{"compound": "Al₃RhCoMo", "space_group": "Pmma, #51", "system": "2 + 2 superlattice", "method": "r2SCAN", "remark": "doubtful: a reported test of magnetic order or of stability may not show what is said of it", "average DOS within approximately ±0.4 eV of the Fermi level [states/eV per atom]": 0.519}
{"compound": "FeTa₄P", "space_group": "P4/mcc, #124", "method": "r2SCAN", "average DOS within approximately ±0.4 eV of the Fermi level [states/eV per atom]": 0.751}
{"compound": "ordered Ta₀.₅Nb₀.₅MoC", "space_group": "P3m1, #156", "method": "LDA", "average DOS within approximately ±0.4 eV of the Fermi level [states/eV per atom]": 0.385}
{"compound": "InCu₆Ag", "space_group": "P6̄m2, #187", "method": "LDA", "remark": "doubtful: the k-mesh, or the interpolation on it, may be too coarse", "average DOS within approximately ±0.4 eV of the Fermi level [states/eV per atom]": 0.259}
{"compound": "MoWCr2Ni2", "space_group": "Pmma", "system": "2 + 2 superlattice", "method": "r2SCAN", "average DOS within approximately ±0.4 eV of the Fermi level [states/eV per atom]": 1.084}
{"compound": "AlCoMn₂Sc₂", "space_group": "C2/m, #12", "method": "PBEsol", "average DOS within approximately ±0.4 eV of the Fermi level [states/eV per atom]": 0.988, "spin polarization P close to the Fermi level [%]": -0.70, "maximum spin magnetic moment on a single atom [μ_B]": 0.786}
{"compound": "CoRu₂Sc₃", "space_group": "P4/mmm, #123", "method": "WC", "average DOS within approximately ±0.4 eV of the Fermi level [states/eV per atom]": 0.807}
{"compound": "Co2SiGe", "space_group": "Pm", "system": "4 + 4 superlattice", "method": "HSE06", "average DOS within approximately ±0.4 eV of the Fermi level [states/eV per atom]": 0.283}